- alpha-LiBi, +1.6% uniaxial strain along [100]: MACE-MPA-0 (machine-learned potential) energy relative to the unstrained cell 1.284 meV/atom, uniaxial stress, positive in tension 1.048 GPa
- Ge₂Sc₂Te₅ (space group P3̄m1, no. 164): rev-vdW-DF2 volume 29 Å³/atom